Computed values

| Crystal | Symmetry | Case | Method | Remark | Computed band-gap energy [eV] | lab value |
|---|---|---|---|---|---|---|
| LiCa4Rh3H12 | Im-3m, no. 229 | - | r2SCAN | - | 0.00 | - |
| CaCH | C2/m, no. 12 | - | DD-r2SCANH | - | 3.71 | - |
| Bi2O2S | Pnnm, no. 58 | - | DD-RSH-CAM with spin-orbit coupling | - | 1.31 | - |
| CaMnCdP2 | P2_1/m, no. 11 | - | HSE06 | - | 1.37 | - |
| Sb3AsO6 | P-1, no. 2 | - | an optimally tuned hybrid with spin-orbit coupling | - | 3.81 | - |
| SrLaBr5 | Cc, no. 9 | - | DD-r2SCANH with spin-orbit coupling | - | 5.59 | - |
| pyrite-type MgF2 | - | - | HSE06 | - | 9.32 | MgF2 (P42/mnm): band gap = 12.0 eV |
| As2P2S4 | P2_1/c, no. 14 | - | HSE06 | - | 2.90 | - |
| HfNI | Pmmn | start: r²SCAN | GW (G₀W₀@r2SCAN) | - | 3.29 | - |
| Pb4Sn(CO3)5 | P1, no. 1 | - | r2SCAN | - | 3.56 | - |
| Li2TiN2 | I-42d, no. 122 | - | HSE06 | - | 3.78 | - |
| Er2Ge2O7 | C2/m, no. 12 | - | HSE06 | 4f levels left out | 5.98 | - |
| Rb2H(OH) | Cm, no. 8 | - | an optimally tuned hybrid with spin-orbit coupling | - | 6.53 | - |
| Li5OBr3 | Immm | - | HSE06 | - | 5.78 | - |
| Pb2(BF4)F3 | P31m, no. 157 | - | HSE06 | - | 4.90 | - |
| LuBi2O4I | P4/mmm, no. 123 | - | HSE06 | - | 2.22 | - |
| SrMgH2F2 | Cmc2_1, no. 36 | - | HSE06 | - | 4.89 | - |
| Na2Ti2O4(OH)2·H2O | P2, no. 3 | - | r2SCAN+rVV10 | - | 2.40 | - |
| Li2TiS3 | Fddd, no. 70 | - | HSE06 | - | 1.59 | - |
| beta-Ga2Se3 | Cc | - | HSE06 | - | 2.14 | band gap = 1.98 eV (β, 300 K, electrical) |
| BiPtNbO5 | Pm, no. 6 | - | r2SCAN+rVV10 | - | 1.32 | - |
| Rb4ThO4 | C2/m, no. 12 | - | HSE06 | - | 2.32 | - |
| Rb2PtTe2 | Immm, no. 71 | - | r2SCAN+rVV10 | - | 1.15 | - |
| Cu4MgS3 | P-43m | - | HSE06 | - | 0.00 | - |